Simulation summary

According to harmonic transition-state theory on RPBE//rev-vdW-DF2, splitting of chemisorbed HF into fluorine and hydrogen adatoms on Rh(111) pre-covered by fluorine at 11.9 atoms/nm² (A = 1.01 nm²) (remark: the barrier may be too high, as the path starts above the reactants' lowest state; a lower path, on which other bonds change too, may exist; only an estimate, as no saddle converged) has a 300 °C reverse rate constant per site at unit coverages, log10(k/s⁻¹) of 12.0 and a log10(sr) at 300 °C, with sr the reactive sticking coefficient without blocking by the layer of -26.5.
According to harmonic transition-state theory on RPBE//rev-vdW-DF2, the reaction Ir(cyclo[CH2CHCHCHCHCH])(MeCp)* → Ir(MeCp)* + cyclo[CH2CHCHCHCHCH]* on Ir(100) (remark: the barrier may be too low, as DFT didn't follow the whole path) has a 300 °C reverse rate constant per site at unit coverages, log10(k/s⁻¹) of -7.0.
At the harmonic transition-state theory on RPBE//rev-vdW-DF2 level, the reaction dmap* → CH3N(CH3)CH2C(CH3)O* + H* on Al/Ni-terminated NiAl(110) precovered with 6.4 O per nm² (0.94 nm² cell, dmap: 1-dimethylamino-2-propoxide) (remark: the surface itself rearranges; the layer rearranges into a higher form than its reference, and a lower one may exist; the barrier may be too high, as the path starts above the reactants' lowest state; the search may have missed a lower arrangement of the layer) shows a 300 °C reverse rate constant per site at unit coverages, log10(k/s⁻¹) of 12.1.
According to harmonic transition-state theory on r2SCAN+rVV10//rev-vdW-DF2, Ru(cyclo-CCHCHCHCH)(CH3)(CO)2* → Ru(CH3)(CO)2* + cyclo-CCHCHCHCH* on Ru(0001) (remark: the same calculation in rev-vdW-DF2 missed its lab check on barriers; a ligand is bound by another atom than usual) has a 300 °C reverse rate constant per site at unit coverages, log10(k/s⁻¹) of 10.4.